Calculated properties

compound & space group & case & functional & remark & surface energy per unit area [J/m^2] & measured \\
\hline
orthorhombic NiScSi(010) surface & Pnma, No. 62 & 4.0 Å film & PET-OMat-S (machine-learned potential) & - & 1.71 & - \\
orthorhombic Ni₄GeSi(100) surface & Pmn2₁, No. 31 & 5.6 Å film & PET-MAD-S 1.6 (machine-learned potential) & - & 1.96 & - \\
tetragonal PtCu(110) surface & P4/mmm, No. 123 & 9.8 Å film & DFT (PBE) & - & 1.70 & - \\
orthorhombic Al₃InCu₂(110) surface & Fmm2, No. 42 & 8.8 Å film & PW91 & doubtful: it includes the strain energy of another functional's geometry & 0.93 & - \\
monoclinic NiPdGe₂(010) surface & P2₁/m, No. 11 & 5.2 Å film & PET-OMat-S (machine-learned potential) & - & 1.09 & - \\
orthorhombic SnNi₃(100) surface & Pmmn, No. 59 & 4.2 Å film & DFT (PBEsol) & - & 1.63 & - \\
orthorhombic GaScO₃(001) surface & Pnma, No. 62 & 7.5 Å film & DFT-LDA & doubtful: it includes the strain energy of another functional's geometry & 1.78 & - \\
Si2N2O & Cmc21 & (110) surface, 9.4 Å film & DFT (PBEsol) & - & 1.93 & - \\
TiSiO4 & Cmmm & (100) surface, 9.4 Å film & DFT (PBEsol) & doubtful: it includes the strain energy of another functional's geometry & 0.92 & - \\
rhombohedral antimony(11-20) surface & - & 6.6 Å film & PBEsol+D3(BJ) & doubtful: it includes the strain energy of another functional's geometry & 0.85 & - \\
monoclinic NiCoGeSi(001) surface & P2₁, No. 4 & 13.8 Å film & DFT-LDA & doubtful: it includes the strain energy of another functional's geometry & 1.52 & - \\
HfTiO4 & Pc & (010) surface, 9.4 Å film & vdW-DF-cx & doubtful: it includes the strain energy of another functional's geometry & 1.25 & - \\
In2O3 & Pbcn & (100) surface, 11.9 Å film & DFT (PBEsol) & - & 1.16 & - \\
orthorhombic tridymite (silicon dioxide) & C222₁, No. 20 & (110) surface, 4.4 Å film & PBE+D3(BJ) & doubtful: it includes the strain energy of another functional's geometry & 0.63 & SiO2 (phase not stated): mean surface energy = 0.287 J/m² \\
monoclinic TaLi₂SbN₄(010) surface & C2/m, No. 12 & 6.1 Å film & DFT-LDA & - & 2.00 & - \\
monoclinic Mo₃W₂(001) surface & C2/m, No. 12 & 8.1 Å film & EAM (force field) & - & 2.99 & - \\
anti-NiAs-type niobium mononitride(11-20) surface & - & 6.0 Å film & vdW-DF-cx & doubtful: it includes the strain energy of another functional's geometry & 3.17 & - \\
orthorhombic AlGaN₂(100) surface & Pmn2₁, No. 31 & 4.8 Å film & DFT (PBE) & - & 2.02 & - \\
B8 aluminum arsenide(11-20) surface & - & 3.7 Å film & PET-OMat-S (machine-learned potential) & - & 0.11 & - \\
trigonal Hg₂MgS₂Se(11-20) surface & P3m1, No. 156 & 8.5 Å film & MACE-MPA-0 (machine-learned potential) & - & 0.24 & - \\
rhombohedral GaAuMg₂Li₄(11-20) surface & R3m, No. 160 & 9.2 Å film & SevenNet-l3i5 (machine-learned potential) & - & 0.49 & - \\
trigonal TiSiC₂(11-20) surface & P3m1, No. 156 & 6.5 Å film & DFT-LDA & doubtful: it includes the strain energy of another functional's geometry & 2.33 & - \\
PtSn4-type Sn₄Ir(001) surface & - & 6.3 Å film & r²SCAN+SOC & doubtful: it includes the strain energy of another functional's geometry & 0.94 & - \\
trigonal B₂NP(11-20) surface & P3m1, No. 156 & 7.2 Å film & DFT (PBE) & doubtful: it includes the strain energy of another functional's geometry & -0.10 & - \\